Computed values

When FeRhO₄ in P2₁/c, no. 14 is calculated with r2SCAN+U, the states at the Fermi level per eV per atom of its element (Fe 3d) is 0.086, the states at the Fermi level per eV per atom of its element (Rh 4d) is 0.67 and the states at the Fermi level per eV per atom of its element (O 2p) is 0.23.
We ran DFT-r2SCAN on NiAs-type cobalt(II) sulfide and found that its states at the Fermi level per eV per atom of its element (Co 3d) is 0.70 and its states at the Fermi level per eV per atom of its element (S 3p) is 0.31.
When Ag₈TeSe₂ in Cm, no. 8 is calculated with DFT-r2SCAN, the states at the Fermi level per eV per atom of its element (Ag 4d) is 0.015, the states at the Fermi level per eV per atom of its element (Te 5s) is 0.002, the states at the Fermi level per eV per atom of its element (Te 5p) is 0.19 and the states at the Fermi level per eV per atom of its element (Se 4p) is 0.080.
We ran DFT-r2SCAN on VCo₂Rh in P4/mmm, no. 123 and found that its states at the Fermi level per eV per atom of its element (V 3d) is 0.38, its states at the Fermi level per eV per atom of its element (Co 3d) is 0.76 and its states at the Fermi level per eV per atom of its element (Rh 4d) is 0.27.
When Mg₃MnPd₁₂ in P4/mmm, no. 123 is calculated with DFT-r2SCAN, the states at the Fermi level per eV per atom of its element (Mn 3d) is 0.24 and the states at the Fermi level per eV per atom of its element (Pd 4d) is 0.98.
We ran DFT-r2SCAN on Th₂Cu in I4/mcm, no. 140 and found that its states at the Fermi level per eV per atom of its element (Th 6d) is 1.00, its states at the Fermi level per eV per atom of its element (Th 5f) is 0.37 and its states at the Fermi level per eV per atom of its element (Cu 3d) is 0.13.
We ran r2SCAN+rVV10 on Sm3TiSb5 in P63/mcm and found that its states at the Fermi level per eV per atom of its element (Sm 5d) is 0.26, its states at the Fermi level per eV per atom of its element (Ti 3d) is 0.61, its states at the Fermi level per eV per atom of its element (Sb 5s) is 0.011 and its states at the Fermi level per eV per atom of its element (Sb 5p) is 0.31.
When Ca₃MgAu₃ in Cmcm, no. 63 is calculated with DFT-r2SCAN, the states at the Fermi level per eV per atom of its element (Ca 3d) is 0.49 and the states at the Fermi level per eV per atom of its element (Au 5d) is 0.044.
We ran DFT-r2SCAN on L12 HfPt3 in Pm-3m and found that its states at the Fermi level per eV per atom of its element (Hf 5d) is 0.024 and its states at the Fermi level per eV per atom of its element (Pt 5d) is 0.019.
We ran DFT-r2SCAN on Mg2InSn2 in P4/mbm and found that its states at the Fermi level per eV per atom of its element (In 5s) is 0.11, its states at the Fermi level per eV per atom of its element (In 5p) is 0.22, its states at the Fermi level per eV per atom of its element (Sn 5s) is 0.050 and its states at the Fermi level per eV per atom of its element (Sn 5p) is 0.47.
When La₂PdAg₃ in Pmm2, no. 25 is calculated with DFT-r2SCAN, the states at the Fermi level per eV per atom of its element (La 5d) is 1.34, the states at the Fermi level per eV per atom of its element (La 4f) is 0.14, the states at the Fermi level per eV per atom of its element (Pd 4d) is 0.14 and the states at the Fermi level per eV per atom of its element (Ag 4d) is 0.044.
We ran r2SCAN+U on SrLaFe2O6 in R32 and found that its states at the Fermi level per eV per atom of its element (Sr 4d) is 0.002, its states at the Fermi level per eV per atom of its element (La 5d) is 0.004, its states at the Fermi level per eV per atom of its element (La 4f) is 0.004, its states at the Fermi level per eV per atom of its element (Fe 3d) is 0.12 and its states at the Fermi level per eV per atom of its element (O 2p) is 0.13.
We ran DFT-r2SCAN on Ni₇AlP₂ in I4/mmm, no. 139 and found that its states at the Fermi level per eV per atom of its element (Ni 3d) is 0.49, its states at the Fermi level per eV per atom of its element (Al 3p) is 0.14 and its states at the Fermi level per eV per atom of its element (P 3p) is 0.34.
When Y₄HfP₅ in I4/mmm, no. 139 is calculated with DFT-r2SCAN, the states at the Fermi level per eV per atom of its element (Y 4d) is 0.20, the states at the Fermi level per eV per atom of its element (Hf 5d) is 0.50 and the states at the Fermi level per eV per atom of its element (P 3p) is 0.072.
When ZrNb₃Ir₆ in P2₁/m, no. 11 is calculated with DFT-r2SCAN, the states at the Fermi level per eV per atom of its element (Zr 4d) is 0.39, the states at the Fermi level per eV per atom of its element (Nb 4d) is 0.66 and the states at the Fermi level per eV per atom of its element (Ir 5d) is 0.40.
When La₂Pt₃AgGe₄ in P4̄m2, no. 115 is calculated with DFT-r2SCAN, the states at the Fermi level per eV per atom of its element (La 5d) is 0.60, the states at the Fermi level per eV per atom of its element (La 4f) is 0.11, the states at the Fermi level per eV per atom of its element (Pt 5d) is 0.30, the states at the Fermi level per eV per atom of its element (Ag 4d) is 0.088, the states at the Fermi level per eV per atom of its element (Ge 4s) is 0.074 and the states at the Fermi level per eV per atom of its element (Ge 4p) is 0.37.